First-principles data

Formula & Space group & Case & Method & Result \\
\hline
FeCuC5N6O & I4mm & +2.4% biaxial strain in the (001) plane, other dimensions held & SevenNet-l3i5+D3(BJ) (machine-learned potential) & ΔE vs. the undeformed cell 6.765 meV per atom; mean in-plane stress σ$_∥$ (positive = tensile) 2.231 GPa \\
SnCSi & Imm2 & +1.2% biaxial strain in the (001) plane & TM & density of states within about 0.2 eV of the Fermi energy 0.188 states/eV per atom \\